Calculated properties

Formula & Space group & Method & zz component of the K electric-field-gradient tensor in its principal axis system [×10²¹ V/m²] & EFG asymmetry parameter η at the K site & abs(C$_{Q}$) for K [MHz] & K NQR frequency ν$_{NQR}$ (highest line) [MHz] & zz component of the At electric-field-gradient tensor in its principal axis system [×10²¹ V/m²] & EFG asymmetry parameter η at the At site \\
\hline
KPtAtO6 & P312 & r2SCAN & -2.56 & 0.00 & 3.73 & 1.86 & 21.1 & 0.00 \\